Simulation summary

We ran PBEsol on tetragonal intermetallic CoPt₄Zn [P4/mmm] and found that its net magnetization is 0.43 μB/atom.
We ran rVV10 on a two-dimensional (2D) nanosheet of trigonal Mn₂GeI₆ [P3̄1m] (1 layer thick) (remark: not the ground state) and found that its net magnetization is 1.11 μB/atom.
When rhombohedral cobalt osmium fluoride CoOsF₆ (112̄0) [R3̄] (slab thickness = 10.4 Å) is calculated with HISS, the net magnetization is 0.62 μB/atom.
We ran PBEsol+SOC on tetragonal intermetallic Pt₄NiAg [P4/mmm] and found that its net magnetization is 0.17 μB/atom.